{"formula": "4H-SiC(000-1) with one H per top C atom, after an uptake of 6.1 O nm⁻²", "case": "surface area of 0.98 nm² per cell", "xc": "r2SCAN+rVV10", "remark": "a rebuilt layer, which a real surface needn't reach; from a provisional projection; on the hexagonally stacked one of this polytype's two terraces; this coverage is unstable against its neighbours, or a lower structure was missed", "average ICOHP of the intact Si–C back bonds before surface modification (lifted surface Si bonded to 3 added O) [eV]": -7.27, "average ICOHP(Si–C) after modification over the back bonds that remain intact for a lifted surface Si bound to 3 added O [eV]": -7.90}